* monoclinic ZrO2, carbon-on-oxygen substitution, on the O site with 3 Zr neighbours at a mean 2.09 Å, net spin 0 μB at charge +6 and 1 μB at charge +5: r2SCAN (remark: it has rearranged away from the named sites; one charge is never the lowest (negative U); an unsure charge correction; such energies were too low in their lab check) vertical photoionisation energy for electron release from charge state +5 3.96 eV